grain-boundary diffusion of Mg along the Σ11 (113)[11̄0] symmetric tilt boundary of fcc Cu
functional: PBEsol
remark: the same calculation in r2SCAN missed its lab check
ΔE for moving the solute from its most stable bulk Cu site to the segregation site (negative = downhill): -0.26 eV